Computed values

1. Pd20Zn3Cd (I4/mmm): GGA-PBEsol formation energy -0.17 eV per atom
2. Tl2TeCl2Br4 (C2/m): GGA-PBEsol formation energy -0.77 eV per atom
3. Bi$_{2}$Si$_{3}$O$_{9}$ (P6$_{3}$/m, #176): revTPSS (remark: doubtful: it includes the strain energy of another functional's geometry) formation energy -2.28 eV per atom
4. Ti$_{2}$Ni (Fd$\bar{3}$m, #227): HSE (remark: doubtful: it includes the strain energy of another functional's geometry) formation energy -0.28 eV per atom; vs observed: formation enthalpy -20 kcal/mol (298 K)
5. BiSbGeO5 (Cm): MACE-MPA-0+D3(BJ) (machine-learned potential) formation energy -1.65 eV per atom
6. HfZr2TiN4 (C2/m): PET-MAD-S 1.6 (machine-learned potential) formation energy -1.94 eV per atom
7. MgSnAt$_{4}$ (C2/m, #12), ultrathin sheet, 1 layer: r²SCAN+rVV10 (remark: doubtful: it includes the strain energy of another functional's geometry) formation energy -0.84 eV per atom
8. Co$_{2}$Al$_{5}$ (P6$_{3}$/mmc, #194): BLYP (remark: doubtful: it includes the strain energy of another functional's geometry) formation energy -0.47 eV per atom; vs observed: formation enthalpy -70 kcal/mol (hexagonal)
9. Sn$_{2}$InSbTe$_{5}$ (P2$_{1}$, #4): HSE (remark: doubtful: it includes the strain energy of another functional's geometry) formation energy -0.24 eV per atom
10. Zr$_{4}$CN (I4$_{1}$md, #109): optB88-vdW (remark: doubtful: it includes the strain energy of another functional's geometry) formation energy -1.05 eV per atom
11. Y$_{2}$Ga$_{6}$As$_{3}$N$_{5}$ (Amm2, #38): PET-MAD-S 1.6 (machine-learned potential) formation energy -0.59 eV per atom
12. SrZnC$_{2}$O$_{6}$ (R$\bar{3}$, #148): GGA-PBEsol formation energy -1.91 eV per atom
13. Mo$_{2}$Co$_{3}$Pt$_{4}$ (C2/m, #12): PET-OMat-S (machine-learned potential) formation energy -0.18 eV per atom
14. Y$_{2}$Pd$_{5}$SiGe (P4mm, #99): HSE (remark: doubtful: it includes the strain energy of another functional's geometry) formation energy -1.08 eV per atom
15. ordered Hf$_{0.5}$Ti$_{0.5}$NiSi (Pmn2$_{1}$, #31): SevenNet-0 (machine-learned potential) formation energy -0.89 eV per atom
16. Mg$_{2}$RuIn (P6$_{3}$/mmc, #194): rMS-RPBEl formation energy -0.04 eV per atom